{"formula": "IrNi3Si4", "sg": "Cc, #9", "case": "-0.8% uniaxial strain along [001]", "xc": "DFT (r2SCAN)", "DOS within ~0.4 eV of E_F [states/eV per atom]": 0.257, "strain energy per atom [meV/atom]": 0.705, "uniaxial tensile stress (negative in compression) [GPa]": -2.223}
{"formula": "Na3SI", "sg": "R3m", "xc": "PET-OMat-S (machine-learned potential)", "average volume per atom [Å3/atom]": 30}
{"formula": "CSiO4", "sg": "P2_1, #4", "xc": "MACE-MPA-0 (machine-learned potential)", "minimum optical phonon frequency ω_min at the Γ point (imaginary modes negative) [cm-1]": 31.58}
{"formula": "SnC7", "sg": "R3, #146", "xc": "GFN1-xTB (tight binding)", "average volume per atom [Å3/atom]": 7}
{"formula": "Ti8Al4CN3", "sg": "P-3m1, #164", "case": "+1% biaxial strain in the (0001) plane", "xc": "CHGNet 0.3.0 (machine-learned potential)", "average volume per atom [Å3/atom]": 14}
{"formula": "Zr3Nb2N5", "sg": "R-3m, #166", "xc": "SevenNet-0 (machine-learned potential)", "remark": "without LO-TO splitting", "highest optical phonon frequency at Γ [cm-1]": 536}
{"formula": "GeBi3SbTe7", "sg": "P3m1, #156", "case": "-1.2% uniaxial strain along [11-20]", "xc": "rev-vdW-DF2", "strain averaged over the two transverse directions [%]": 0.392}
{"formula": "In3GaSe3S", "case": "2D sheet, +2.4% biaxial strain in its plane", "xc": "DFT (LDA)", "ionization energy [eV]": 6.1}